Computed values

the reaction Mo(CH2CHCH2)Cp(CO)2* → MoCp(CO)2* + CH2CHCH2* on Mo(110) precovered with 4.6 O per nm², 1.75 nm² cell
functional: rev-vdW-DF2
remark: this method missed its lab check on clean surfaces' barriers; any barrier to entering the layer is left out
transition-state level on the energy profile, with the gas-phase reactant as zero: -4.32 eV

elementary step Si2H6* → SiH3SiH2* + H* on tetragonal MoSi2(112) (Si termination) with CO pre-adsorbed at 9.7 per nm², in-plane cell area 1.24 nm²
functional: r²SCAN+rVV10//rev-vdW-DF2
remark: the same calculation in rev-vdW-DF2 missed its lab check on clean surfaces' barriers; the layer has a lower arrangement that the search missed; the surface itself rearranges; the layer rearranges into a higher form than its reference, and a lower one may exist; may include a further rebuilding of the surface; a lower path may have been missed; any barrier to entering the layer is left out; the top lies below the separated reactants or products
transition-state level on the energy profile, with the gas-phase reactant as zero: -0.04 eV

the reaction Ru(cymene)(chd)* → Ru(cyclo[CH2CHCHCHCHCH])(cymene)* + H* on Ru(10-15) precovered with 0.6 cymene per nm², 1.69 nm² cell, chd: 1,3-cyclohexadiene, cymene: p-cymene
functional: optB88-vdW//rev-vdW-DF2
remark: the same calculation in rev-vdW-DF2 missed its lab check on clean surfaces' barriers; the barrier may be far too high, as the path may not begin at the reactant's lowest pose; the layer rearranges into a higher form than its reference, and a lower one may exist; the search may have missed a lower arrangement of the layer
transition-state level on the energy profile, with the gas-phase reactant as zero: -4.38 eV
transition-state destabilization relative to the clean surface, both energies referenced to the gas (positive = less stable): 0.97 eV

AlH3–N(CH3)3 bond cleavage in adsorbed AlH3(N(CH3)3) on Rh(111) precovered by 9.9 F/nm², giving AlH3* + N(CH3)3*, in-plane cell area 1.01 nm²
functional: r²SCAN+rVV10//rev-vdW-DF2
remark: the same calculation in rev-vdW-DF2 missed its lab check on clean surfaces' barriers; the energy of spin polarization is rev-vdW-DF2's; any barrier to entering the layer is left out; the slab's lower magnetic state isn't used
transition-state level on the energy profile, with the gas-phase reactant as zero: -1.74 eV

reaction AlH(CH3)2* → AlH(CH3)* + CH3* on Al/Ni-terminated NiAl(110) precovered with 2.4 dmap per nm², 1.64 nm² cell, dmap: 1-dimethylamino-2-propoxide
functional: RPBE//rev-vdW-DF2
remark: the layer has a lower arrangement that the search missed; any barrier to entering the layer is left out
transition-state level on the energy profile, with the gas-phase reactant as zero: -0.26 eV

reaction Ti(CH3)2Cp2* → Ti(CH3)Cp2* + CH3* on Si-terminated C54-TiSi2(111) precovered with 7.7 CH3 per nm², in-plane cell area 1.82 nm²
functional: RPBE//rev-vdW-DF2
remark: the surface itself rearranges
transition-state level on the energy profile, with the gas-phase reactant as zero: 2.07 eV
transition-state destabilization relative to the clean surface, both energies referenced to the gas (positive = less stable): 1.57 eV

reaction IrCp(CO)2* → Ir(cyclo[CCHCHCHCH])(CO)2* + H* on Ir(111) precovered with 5.6 CO per nm², in-plane cell area 1.61 nm²
functional: r²SCAN+rVV10//rev-vdW-DF2
remark: the same calculation in rev-vdW-DF2 missed its lab check on clean surfaces' barriers
transition-state level on the energy profile, with the gas-phase reactant as zero: -2.49 eV
transition-state destabilization relative to the clean surface, both energies referenced to the gas (positive = less stable): 0.98 eV

TiF4* → TiF3* + F* over Al-terminated Al3Ti(110) in the presence of 5.7 C2H5 per nm², in-plane cell area 1.4 nm²
functional: rev-vdW-DF2
remark: this method missed its lab check on clean surfaces' barriers; the barrier may be too high, as the path starts above the reactants' lowest state; the saddle has no imaginary mode on a rigid slab; the layer rearranges into a higher form than its reference, and a lower one may exist; any barrier to entering the layer is left out
transition-state level on the energy profile, with the gas-phase reactant as zero: 0.05 eV

decomposition of SiH3OC(CH3)(CHC(CH3)(O))* into SiH2OC(CH3)(CHC(CH3)(O))* and H* on the Ni/Si termination of NiSi(010) (b < a < c axis convention)
functional: RPBE//rev-vdW-DF2
remark: the barrier may be too low, as DFT didn't follow the whole path
transition-state level on the energy profile, with the gas-phase reactant as zero: -0.87 eV